Calculated properties

WMo9Ge6 (space group C2), neutral W-on-Ge antisite (next to 9 Mo and 1 W), 32-atom cell, from the pure elements / GGA-PBEsol / formation energy: 1.28 eV
ordered ZnSe0.25Te0.75 (space group P-43m), neutral interstitial zinc, 32-atom cell, from the pure elements / r²SCAN / formation energy: 2.55 eV